Calculated properties

crystal; symmetry; case; method; remark; result
CoNiCu3Al5(110) surface; #99; 4.1 Å thick film; GGA-PBEsol; -; workfunction 4.72 eV
stannite-type Cu2ZnGeTe4; -; gallium dopant on a copper site, 1 in every 8 substituted; r2SCAN+SOC; doubtful: it includes the strain energy of another functional's geometry; substitutional energy 0.54 eV